{"formula": "a-InGaZnO4 obtained at a quenching rate of 3 K ps⁻¹", "case": "Zn atom (bonded to 5 O; 3.44 Å from the defect) at an O vacancy holding one H (charge +1; as H on metal; the missing O was bonded to 2 In and 1 Ga; nearest metals Ga at 1.9 Å, In at 2.0 Å, In at 2.4 Å, Ga at 3.3 Å and Zn at 3.4 Å)", "xc": "DFT-r2SCAN", "remark": "such values missed their lab check; a learned potential made the glass", "quadrupole coupling C_Q of ⁶⁷Zn [MHz]": -21.0, "field-gradient asymmetry η": 0.51}